DFT results

transition-state theory on ωB97M-V//r2SCAN+rVV10 gives the reaction [C2H5O]* + Hf(MeCp)2Me(OMe) → Me* + [C2H5O]Hf(MeCp)2(OMe) (Hf(MeCp)2Me(OMe) = methoxo(methyl)bis(methylcyclopentadienyl)hafnium) at a full inhibitor layer of ethanol (bound by EtOH + OH* → C2H5O* + H2O; 5.9 per nm²) on amorphous HfO2 with 6.7 OH per nm² (1.19 nm² cell, gas at 10 Pa) (remark: not checked against measurements; a higher saddle may lie on the way; one patch of a glass that a learned potential made; with estimated vibrations) a base-10 logarithm of the unimolecular rate constant from the adsorbed state in s⁻¹ at 250 °C of -23.1. transition-state theory on rev-vdW-DF2//r2SCAN+rVV10 gives the reaction MoO2Cl2 → MoOCl2* + O* at a full inhibitor layer of butanal (bound by butanal → C4H7O* + ½ H2; 3.8 per nm²) on Ru(0001) (clean surface) (1.57 nm² cell, gas at 10 Pa) (remark: not checked against measurements; a higher saddle may lie on the way; an unconfirmed saddle; the inhibitors move aside, over an unknown barrier; with estimated vibrations) a base-10 logarithm of the unimolecular rate constant from the adsorbed state in s⁻¹ at 400 °C of 10.4. transition-state theory on optB88-vdW//r2SCAN+rVV10 predicts that the reaction Si-H* + Hf(MeCp)2Me(OMe) → Si-Hf(MeCp)2(OMe)* + CH4 (Hf(MeCp)2Me(OMe) = methoxo(methyl)bis(methylcyclopentadienyl)hafnium) on α-cristobalite SiO2(101) with 4.9 Si-H per nm² (1.63 nm² cell, gas at 10 Pa) (remark: r2SCAN+rVV10 missed its lab check on sticking probabilities; with estimated vibrations) has a base-10 logarithm of the unimolecular rate constant from the adsorbed state in s⁻¹ at 250 °C of -7.1. transition-state theory on rev-vdW-DF2//r2SCAN+rVV10 predicts that the reaction [C2H6N]* + HfI4 → I* + [C2H6N]HfI3 at a full inhibitor layer of bis(dimethylamino)dimethylsilane (bound by SiMe2(NMe2)2 → SiC4H12N* + C2H6N*; 1.3 per nm²) on bare W(110) (1.48 nm² cell, gas at 10 Pa) (remark: not checked against measurements; an unconfirmed saddle; with estimated vibrations) has a base-10 logarithm of the unimolecular rate constant from the adsorbed state in s⁻¹ at 250 °C of 4.8 and a base-10 logarithm of the reactive sticking coefficient, 250 °C of -9.2. transition-state theory on optB88-vdW//r2SCAN+rVV10 predicts that the reaction Si(NCO)4 → Si(NCO)3* + NCO* at a full inhibitor layer of aniline (bound by aniline → C6H6N* + ½ H2; 5.4 per nm²) on Cu(111) (clean surface) (1.48 nm² cell, gas at 10 Pa) (remark: not checked against measurements; a surface atom is drawn up, over an unknown barrier; from a constrained structure, not a true saddle; its electronic state is in doubt; with estimated vibrations) has a base-10 logarithm of the unimolecular rate constant from the adsorbed state in s⁻¹ at 250 °C of -18.2.